At the DD-PBE0 level, amorphous In-Sc oxide (In:Sc = 5:1) (remark: a learned potential made the glass; not checked against measurements) shows an electronic dielectric constant of 4.07. According to r2SCAN, amorphous In_2Ga_1O_x (remark: a learned potential made the glass) has an electronic dielectric constant of 4.22 and a density of 6.44 g/cm³. At the DD-PBE0 level, amorphous oxide of indium, gallium and zinc, metal atomic ratio 3:1:2 (remark: a learned potential made the glass) shows an electronic dielectric constant of 3.85. According to r2SCAN on r2SCAN+rVV10 geometries, GaN(0001), with H on three in four of the top Ga atoms (remark: the slab has an unscreened polarization field) has an electronic dielectric constant (in the middle of a thin slab, along its normal) of 5.5. At the r2SCAN on r2SCAN+rVV10 geometries level, chlorinated α-Al2O3(0001), with 5.1 terminal Cl and 5.1 bridging OH per nm² shows an electronic dielectric constant (in the middle of a thin slab, along its normal) of 3.1. According to r2SCAN on r2SCAN+rVV10 geometries, amorphous HfO2 with 6.7 OH per nm² (remark: one small patch, and a learned potential made the glass) has an electronic dielectric constant (in the middle of a thin slab, along its normal) of 4.4. At the DD-PBE0 level, amorphous Ga_5Zn_1O_x (remark: a learned potential made the glass) shows an electronic dielectric constant of 3.24. At the r2SCAN level, amorphous In-Ga oxide (In:Ga = 1:1) (remark: a learned potential made the glass) shows an electronic dielectric constant of 3.98 and a density of 6.02 g/cm³.